Calculated properties

compound; symmetry; case; method; surface energy [J m-2]
CaRuSn; #129; (1 0 0) facet, d_slab = 13.5 Å; DFT-PBEsol; 1.3
Nb5Te4; I4/m; (101) surface, 3.4 Å film; PET-OMat-S (machine-learned potential); 1.1
MnGa12; Im-3; (001) surface, 7.5 Å film; DFT-PBEsol; 0.8
PtCu2; #164; (11-20) facet, d_slab = 8.0 Å; EAM (force field); 2.3